DFT results

DFT-PBEsol gives Hf2LaN3 (Immm) a volume of 14.0 Å3/atom.
DFT-r2SCAN gives a neutral vacant O site in Mn3BaO6 (C2/m) a net magnetic moment of the vacancy supercell relative to the pristine supercell of 2.89 Bohr magnetons.
the study of adsorption in HSE06 (starting from r2SCAN's structures) gives wurtzite BeSe(11-20) surface (P6_3mc) (slab: large) a CO adsorption energy (HSE06) of -0.53 eV.
DFT-HSE06 gives ScZnCsSe3 (Cmcm) a ΔEf of -1.51 eV atom⁻¹.